Calculated properties

We ran PBE0-D3(BJ)//ωB97X-D3(BJ) on the gas-phase dissociative ionization e⁻ + GaMe2(OMe) → GaMe(OMe)⁺ + CH3 + 2 e⁻ (remark: not checked against measurements) and found that its thermodynamic threshold (T = 0 K) is 9.67 eV.
We ran binary-encounter-Bethe (BEB) theory on Hartree-Fock orbitals with an ωB97M-V threshold on gaseous Zr(NCO)(OMe)3 (name: (isocyanato)trimethoxozirconium) (remark: not checked against measurements; Hartree-Fock's electronic state may differ from DFT's) and found that its total ionisation cross section σ_ion for 12 eV electrons is 0.378 Å², its total ionisation cross section σ_ion for 15 eV electrons is 1.89 Å², its total ionisation cross section σ_ion for 20 eV electrons is 5.43 Å², its total ionisation cross section σ_ion for 30 eV electrons is 11.9 Å², its total ionisation cross section σ_ion for 50 eV electrons is 18.0 Å² and its total ionisation cross section σ_ion for 70 eV electrons is 20.0 Å².
When a Cl atom (in Cl3Si; bonded to Si, and to Hf of the surface; one of 2 alike) of reacted SiCl4 (split into Cl3Si (on Hf and O) and Cl (on Hf)) on hydroxylated m-HfO2(-111) with terminal and bridging OH coverages of 2.3 and 2.3 nm⁻² (coverage 0.76 per nm²) is calculated with r2SCAN on r2SCAN+rVV10 geometries (remark: other products may be lower), the Q_Bader of Cl (ground state) is -0.72 e, the q_Bader(Cl) with the core hole (hole charge included) is 0.00 e, the ΔN_Bader of the adsorbate (core-hole state minus ground state, overestimates charge transfer) is 0.18 and the initial-state Cl 2p3/2 CLS range over like atoms (max − min) is 0.22 eV.
When perovskite-phase CaTiO3 with La occupying 1 of the Ca sites and N occupying 1 of the O sites in 8 formula units (lowest arrangement found, stress-free, space group P1) is calculated with r2SCAN+rVV10 (remark: not checked against measurements), the maximum displacement of oxygen atoms from their ideal sites is 0.46 Å and the maximum displacement of nitrogen atoms from their ideal sites is 0.38 Å.
We ran r2SCAN with HSE06 band edges on a sulfur dopant on a nitrogen site in ScAl7N8 [Cm, monoclinic] (an ordered alloy, on the 2a site with 4 Al neighbours at a mean 1.94 Å, with the pure elements as reservoirs) (remark: not converged with the cell's size; not checked against measurements) and found that its formation energy for E_F in the middle of the band gap is 1.08 eV and its ground-state defect charge for E_F − E_V = E_g/2 is 1 e.
We ran PBEsol on r2SCAN+rVV10 geometries on Lu-substituted rutile TiO2 (8-f.u. supercell, 2 Lu_Ti, 1 oxygen vacancy) (lowest arrangement found, stress-free, space group Imm2, the ideal rutile cell's axes a ≤ b) (remark: this method missed its lab check) and found that its high-frequency dielectric constant along a is 5.45, its ε^∞_bb is 5.45 and its electronic (ion-clamped) permittivity along c is 6.00.
We ran rev-vdW-DF2 on the SiH3 adsorbate on Ru(10-11) (remark: some starts fell apart, so it may be short-lived) and found that its q_ads (Bader) is 0.16 e, its ΔΦ upon adsorption (1 adsorbate per 0.93 nm²) is -0.22 eV and its top harmonic vibrational frequency of the adsorbed species is 2145 1/cm.
When the reaction 1/2 I2(g) → I(surface) on initially bare Al(110), after adsorbing 4.4 I per nm² (0.90 nm² cell) is calculated with rev-vdW-DF2//r2SCAN+rVV10 (remark: r2SCAN+rVV10 missed its lab check), the mean reaction energy between zero coverage and this coverage is -1.61 eV and the ΔE_r averaged over the coverage interval starting at 2.2 nm⁻² and ending at this coverage is -1.61 eV.